the La<sub>2</sub>CdSnO<sub>6</sub>(001) surface (P2<sub>1</sub>/c) (9.0 Å film) was studied in PBEsol, where its theoretical band gap equals 1.91 eV.
Within HSE06, ordered Sn<sub>0.75</sub>Si<sub>0.25</sub> (P-4m2) is found to have a theoretical band gap of 0.17 eV.